Simulation summary

Crystal & Symmetry & Theory & Remark & Result \\
\hline
β-ZrSi & Cmcm & r²SCAN + SOC & The undoped crystal's own electrons and holes change the coefficient by 10 μV/K or more up to 10²¹ per cm³ at 300 K, up to 10²¹ at 600 K and up to 10²¹ at 900 K, and the second set's often at heavier doping and lower temperature too. Those values, of which some even have their sign reversed, hang on the overlap, and on giving electrons and holes the same relaxation time. HSE06 gives these bands no gap & intrinsic a-axis conductivity normalised by the relaxation time τ at room temperature 230 ×10¹⁸ per Ω m s; intrinsic a-axis conductivity normalised by the relaxation time τ at 600 K 230 ×10¹⁸ per Ω m s; intrinsic a-axis conductivity normalised by the relaxation time τ at 900 K 230 ×10¹⁸ per Ω m s; relaxation-time-normalized electrical conductivity of the undoped crystal parallel to the b axis at room temperature 260 ×10¹⁸ per Ω m s; relaxation-time-normalized electrical conductivity of the undoped crystal parallel to the b axis at 600 K 260 ×10¹⁸ per Ω m s; relaxation-time-normalized electrical conductivity of the undoped crystal parallel to the b axis at 900 K 260 ×10¹⁸ per Ω m s \\
MgGeSe₂ & P3̄m1 & HSE06 + SOC & - & intrinsic a-axis conductivity normalised by the relaxation time τ at 900 K 0.0027 ×10¹⁸ per Ω m s; σcc/τ at zero doping and T = 900 K 0.0024 ×10¹⁸ per Ω m s \\
AlSiTe₃ & P3̄1m & HSE06 + SOC & - & undoped electrical conductivity over relaxation time at 900 K 0.0012 ×10¹⁸ per Ω m s \\
In2SeS & P3m1 & HSE06 + SOC & - & undoped electrical conductivity over relaxation time at 600 K 0.00015 ×10¹⁸ per Ω m s; undoped electrical conductivity over relaxation time at 900 K 0.0081 ×10¹⁸ per Ω m s \\
Ba₂YGaTe₅ & Cmc2₁ & r²SCAN + SOC & The undoped crystal's own electrons and holes change the coefficient by 10 μV/K or more up to 10¹⁸ per cm³ at 600 K and up to 10¹⁹ at 900 K, and the second set's often at heavier doping and lower temperature too. Those values, of which some even have their sign reversed, hang on the gap, and on giving electrons and holes the same relaxation time. r2SCAN usually makes a gap too narrow. HSE06 gives these bands a gap of 0.82 eV & undoped electrical conductivity over relaxation time at room temperature 7.6e-05 ×10¹⁸ per Ω m s; undoped electrical conductivity over relaxation time at 600 K 0.027 ×10¹⁸ per Ω m s; undoped electrical conductivity over relaxation time at 900 K 0.25 ×10¹⁸ per Ω m s \\
ZrCu₂P₂ & P3̄m1 & r²SCAN + SOC & The undoped crystal's own electrons and holes change the coefficient by 10 μV/K or more up to 10²¹ per cm³ at 300 K, up to 10²¹ at 600 K and up to 10²¹ at 900 K, and the second set's often at heavier doping and lower temperature too. Those values, of which some even have their sign reversed, hang on the overlap, and on giving electrons and holes the same relaxation time. r2SCAN can close a real gap. HSE06 gives these bands no gap & undoped electrical conductivity over relaxation time at room temperature 150 ×10¹⁸ per Ω m s; undoped electrical conductivity over relaxation time at 600 K 150 ×10¹⁸ per Ω m s; undoped electrical conductivity over relaxation time at 900 K 150 ×10¹⁸ per Ω m s \\
Sr3Ca3As4P2 & P-62m & r²SCAN + SOC & The undoped crystal's own electrons and holes change the coefficient by 10 μV/K or more up to 10¹⁹ per cm³ at 600 K and up to 10²⁰ at 900 K, and the second set's often at heavier doping and lower temperature too. Those values, of which some even have their sign reversed, hang on the gap, and on giving electrons and holes the same relaxation time. r2SCAN usually makes a gap too narrow. HSE06 gives these bands a gap of 0.65 eV & undoped electrical conductivity over relaxation time at room temperature 0.0022 ×10¹⁸ per Ω m s; undoped electrical conductivity over relaxation time at 600 K 0.19 ×10¹⁸ per Ω m s; undoped electrical conductivity over relaxation time at 900 K 1.1 ×10¹⁸ per Ω m s \\
Ag2HgSiSe2S2 & Fmm2 & HSE06 + SOC & - & undoped electrical conductivity over relaxation time at 600 K 0.00014 ×10¹⁸ per Ω m s; undoped electrical conductivity over relaxation time at 900 K 0.0083 ×10¹⁸ per Ω m s \\
CsAgCl3 & I4/mmm & HSE06 + SOC & - & intrinsic a-axis conductivity normalised by the relaxation time τ at room temperature 120 ×10¹⁸ per Ω m s; intrinsic a-axis conductivity normalised by the relaxation time τ at 600 K 120 ×10¹⁸ per Ω m s; intrinsic a-axis conductivity normalised by the relaxation time τ at 900 K 120 ×10¹⁸ per Ω m s; σcc/τ at zero doping and T = 300 K 58 ×10¹⁸ per Ω m s; σcc/τ at zero doping and T = 600 K 60 ×10¹⁸ per Ω m s; σcc/τ at zero doping and T = 900 K 62 ×10¹⁸ per Ω m s \\
GaAl₂As₃ & Cc & HSE06 + SOC & - & undoped electrical conductivity over relaxation time at 900 K 4e-05 ×10¹⁸ per Ω m s \\
CaGaN & P4/nmm & HSE06 + SOC & - & intrinsic a-axis conductivity normalised by the relaxation time τ at room temperature 590 ×10¹⁸ per Ω m s; intrinsic a-axis conductivity normalised by the relaxation time τ at 600 K 590 ×10¹⁸ per Ω m s; intrinsic a-axis conductivity normalised by the relaxation time τ at 900 K 590 ×10¹⁸ per Ω m s; σcc/τ at zero doping and T = 300 K 67 ×10¹⁸ per Ω m s; σcc/τ at zero doping and T = 600 K 67 ×10¹⁸ per Ω m s; σcc/τ at zero doping and T = 900 K 66 ×10¹⁸ per Ω m s \\
α-NaFeO2-type KBiSe₂ & - & HSE06 + SOC & - & undoped electrical conductivity over relaxation time at 900 K 0.016 ×10¹⁸ per Ω m s \\
LiBaAs & P6̄m2 & HSE06 + SOC & - & undoped electrical conductivity over relaxation time at 600 K 3.6e-05 ×10¹⁸ per Ω m s; undoped electrical conductivity over relaxation time at 900 K 0.0035 ×10¹⁸ per Ω m s \\
ZrTiSe4 & P2/m & r²SCAN + SOC & The undoped crystal's own electrons and holes change the coefficient by 10 μV/K or more up to 10¹⁹ per cm³ at 300 K, up to 10²⁰ at 600 K and up to 10²⁰ at 900 K, and the second set's often at heavier doping and lower temperature too. Those values hang on the overlap, and on giving electrons and holes the same relaxation time. r2SCAN can close a real gap. HSE06 gives these bands a gap of 0.23 eV & undoped electrical conductivity over relaxation time at room temperature 4.6 ×10¹⁸ per Ω m s; undoped electrical conductivity over relaxation time at 600 K 9.6 ×10¹⁸ per Ω m s; undoped electrical conductivity over relaxation time at 900 K 17 ×10¹⁸ per Ω m s \\
Ca₆Si₂NF & Fm3̄m & HSE06 + SOC & - & undoped electrical conductivity over relaxation time at room temperature 6e-06 ×10¹⁸ per Ω m s; undoped electrical conductivity over relaxation time at 600 K 0.011 ×10¹⁸ per Ω m s; undoped electrical conductivity over relaxation time at 900 K 0.17 ×10¹⁸ per Ω m s \\
CdP₂ & I4₁22 & HSE06 + SOC & - & intrinsic a-axis conductivity normalised by the relaxation time τ at 900 K 0.00081 ×10¹⁸ per Ω m s; σcc/τ at zero doping and T = 900 K 0.0031 ×10¹⁸ per Ω m s \\
PbSe & P6₃mc & r²SCAN + SOC & The undoped crystal's own electrons and holes change the coefficient by 10 μV/K or more up to 10¹⁸ per cm³ at 300 K, up to 10¹⁹ at 600 K and up to 10²⁰ at 900 K, and the second set's often at heavier doping and lower temperature too. Those values, of which some even have their sign reversed, hang on the gap, and on giving electrons and holes the same relaxation time. r2SCAN usually makes a gap too narrow. HSE06 gives these bands a gap of 0.11 eV & undoped electrical conductivity over relaxation time at room temperature 0.72 ×10¹⁸ per Ω m s; undoped electrical conductivity over relaxation time at 600 K 3.0 ×10¹⁸ per Ω m s; undoped electrical conductivity over relaxation time at 900 K 6.8 ×10¹⁸ per Ω m s \\
Cu2GeS3 & Imm2 & HSE06 + SOC & - & intrinsic a-axis conductivity normalised by the relaxation time τ at 600 K 0.035 ×10¹⁸ per Ω m s; intrinsic a-axis conductivity normalised by the relaxation time τ at 900 K 0.53 ×10¹⁸ per Ω m s; relaxation-time-normalized electrical conductivity of the undoped crystal parallel to the b axis at 600 K 0.0061 ×10¹⁸ per Ω m s; relaxation-time-normalized electrical conductivity of the undoped crystal parallel to the b axis at 900 K 0.078 ×10¹⁸ per Ω m s; σcc/τ at zero doping and T = 600 K 0.010 ×10¹⁸ per Ω m s; σcc/τ at zero doping and T = 900 K 0.14 ×10¹⁸ per Ω m s \\
BaIrIn₄ & Pmma & HSE06 + SOC & - & σcc/τ at zero doping and T = 300 K 170 ×10¹⁸ per Ω m s; σcc/τ at zero doping and T = 600 K 170 ×10¹⁸ per Ω m s; σcc/τ at zero doping and T = 900 K 170 ×10¹⁸ per Ω m s \\
AsTeS2 & P1 & HSE06 + SOC & - & intrinsic σ/τ along the most conductive axis at 900 K 0.0046 ×10¹⁸ per Ω m s; σ/τ (no doping, second principal direction, T = 900 K) 0.00037 ×10¹⁸ per Ω m s; undoped σ/τ along the least conducting axis at 900 K 0.00015 ×10¹⁸ per Ω m s \\
NaAsS₂ & P2₁/c & r²SCAN + SOC & - & intrinsic σ/τ along the most conductive axis at 900 K 0.0017 ×10¹⁸ per Ω m s; σ/τ (no doping, second principal direction, T = 900 K) 0.00060 ×10¹⁸ per Ω m s; undoped σ/τ along the least conducting axis at 900 K 0.00018 ×10¹⁸ per Ω m s \\
marcasite-type FeSe₂ & - & r²SCAN + SOC & The undoped crystal's own electrons and holes change the coefficient by 10 μV/K or more up to 10¹⁸ per cm³ at 600 K and up to 10¹⁹ at 900 K, and the second set's often at heavier doping and lower temperature too. Those values hang on the gap, and on giving electrons and holes the same relaxation time. r2SCAN usually makes a gap too narrow & undoped electrical conductivity over relaxation time at 600 K 0.0055 ×10¹⁸ per Ω m s; undoped electrical conductivity over relaxation time at 900 K 0.14 ×10¹⁸ per Ω m s \\
ZnPdTeO₆ & P3̄1c & r²SCAN + SOC & - & undoped electrical conductivity over relaxation time at 900 K 0.00019 ×10¹⁸ per Ω m s \\
Ag4Bi3InS8 & R-3m & r²SCAN + SOC & The undoped crystal's own electrons and holes change the coefficient by 10 μV/K or more up to 10²⁰ per cm³ at 300 K, up to 10²¹ at 600 K and up to 10²¹ at 900 K, and the second set's often at heavier doping and lower temperature too. Those values hang on the overlap, and on giving electrons and holes the same relaxation time. r2SCAN can close a real gap. HSE06 gives these bands a gap of 0.06 eV & undoped electrical conductivity over relaxation time at room temperature 13 ×10¹⁸ per Ω m s; undoped electrical conductivity over relaxation time at 600 K 15 ×10¹⁸ per Ω m s; undoped electrical conductivity over relaxation time at 900 K 19 ×10¹⁸ per Ω m s \\